Simulation summary

formula, system, functional, remark, 0 K thermochemical threshold energy [eV]
gas-phase dissociative electron attachment e⁻ + LaCl2(NHtBu) → LaCl(NHtBu) + Cl⁻, -, ωB97M-V//ωB97X-D3(BJ), not checked against measurements, 1.85
gas-phase dissociative electron attachment e⁻ + MgPhCl → MgCl⁻ + Ph, -, ωB97M-V//ωB97X-D3(BJ), not checked against measurements, 1.55
gas-phase dissociative electron attachment e⁻ + CrCp(CO)2(NO) → CrCp(CO)2 + NO⁻, -, r²SCAN-D4//ωB97X-D3(BJ), not checked against measurements; the double hybrid and the other functionals disagree, 2.97
gas-phase dissociative ionization e⁻ + MnCp(CO)2(NCMe) → MnCp(CO)(NCMe) + CO⁺ + 2 e⁻, NCMe: acetonitrile, ωB97M-V//ωB97X-D3(BJ), not checked against measurements; the double hybrid and the other functionals disagree; a ground state's spin is unsure, 15.64
gas-phase ion-pair formation e⁻ + AsMe2(OtBu) → AsMe2⁻ + OtBu⁺ (rearranged) + e⁻, -, ωB97M-V//ωB97X-D3(BJ), not checked against measurements, 8.30
gas-phase dissociative ionization e⁻ + Te(tBu)Cl → TeCl⁺ + tBu + 2 e⁻, -, B2GP-PLYP-D3(BJ)//ωB97X-D3(BJ), not checked against measurements, 10.91
gas-phase dissociative ionization e⁻ + CoCp(CO)(NMe3) → CoCp(CO) + NMe3⁺ + 2 e⁻, -, r²SCAN-D4//ωB97X-D3(BJ), not checked against measurements; a ground state's spin is unsure, 8.11
gas-phase dissociative ionization e⁻ + Nb(SiMe3)F4 → NbF4 + SiMe3⁺ + 2 e⁻, -, PBE0-D3(BJ)//ωB97X-D3(BJ), not checked against measurements, 8.19
gas-phase ion-pair formation e⁻ + Nb(NMe2)2 → Nb(NMe2)⁻ + NMe2⁺ (rearranged) + e⁻, -, B2GP-PLYP-D3(BJ)//ωB97X-D3(BJ), not checked against measurements; spin-contaminated, 8.96
gas-phase ion-pair formation e⁻ + TeH(SMe) → TeH⁻ + SMe⁺ (rearranged) + e⁻, -, PBE0-D3(BJ)//ωB97X-D3(BJ), not checked against measurements, 8.10
Cr(CO)3(OH2)⁻ + CO channel of dissociative attachment to Cr(CO)4(OH2) in the gas phase, -, PBE0-D3(BJ)//ωB97X-D3(BJ), not checked against measurements; the double hybrid and the other functionals disagree; a ground state's spin is unsure, 0.80
gas-phase dissociative ionization e⁻ + W(CO)5(SMe2) → W(CO)4(SMe2) + CO⁺ + 2 e⁻, -, ωB97M-V//ωB97X-D3(BJ), not checked against measurements, 15.95
gas-phase ion-pair formation e⁻ + Ni(OH)(dmamp) → Ni(dmamp)⁺ + OH⁻ + e⁻, dmamp: 1-dimethylamino-2-methyl-2-propoxo, ωB97M-V//ωB97X-D3(BJ), not checked against measurements, 8.80
gas-phase dissociative ionization e⁻ + BCl2(iPr-amd) → BCl(iPr-amd)⁺ + Cl + 2 e⁻, "iPr-amd: N,N'-diisopropylacetamidinato", B2GP-PLYP-D3(BJ)//ωB97X-D3(BJ), not checked against measurements, 9.63
gas-phase dissociative electron attachment e⁻ + LaCl2(OEt) → LaCl(OEt)⁻ + Cl, -, CCSD(T)//ωB97X-D3(BJ), not checked against measurements, 4.16
gas-phase ion-pair formation e⁻ + Pt(CO)2(NCMe) → Pt(CO)(NCMe)⁻ (rearranged) + CO⁺ + e⁻, NCMe: acetonitrile, B2GP-PLYP-D3(BJ)//ωB97X-D3(BJ), not checked against measurements, 14.25
gas-phase ion-pair formation e⁻ + V(OH)(OEt)3 → V(OH)(OEt)2⁺ + OEt⁻ + e⁻, -, r²SCAN-D4//ωB97X-D3(BJ), not checked against measurements, 8.50
gas-phase dissociative electron attachment e⁻ + SnCl2(OMe2) → SnCl(OMe2)⁻ (as loosely held pieces) + Cl, -, CCSD(T)//ωB97X-D3(BJ), not checked against measurements, 3.07
"process Cu(O2CH)2(g) + e⁻ → Cu(O2CH)(g) + O2CH⁺(g, rearranged) + 2e⁻", -, CCSD(T)//ωB97X-D3(BJ), not checked against measurements, 11.14
gas-phase dissociative ionization e⁻ + GeMe3(SMe) → GeMe2(SMe)⁺ + CH3 + 2 e⁻, -, CCSD(T)//ωB97X-D3(BJ), not checked against measurements, 9.56
gas-phase dissociative electron attachment e⁻ + Hf(NMe2)3(SMe) → Hf(NMe2)2(SMe)⁻ + NMe2, -, PBE0-D3(BJ)//ωB97X-D3(BJ), not checked against measurements, 3.85
gas-phase dissociative electron attachment e⁻ + Y(NMe2)2(OH) → Y(NMe2)(OH)⁻ + NMe2, -, CCSD(T)//ωB97X-D3(BJ), not checked against measurements, 2.64
the gas-phase ion-pair formation e⁻ + SeMe(NEt2) → Se(NEt2)⁺ + CH3⁻ + e⁻, -, B2GP-PLYP-D3(BJ)//ωB97X-D3(BJ), not checked against measurements, 9.56
gas-phase ion-pair formation e⁻ + SeH(OSiMe3) → Se(OSiMe3)⁺ + H⁻ + e⁻, -, r²SCAN-D4//ωB97X-D3(BJ), not checked against measurements, 10.14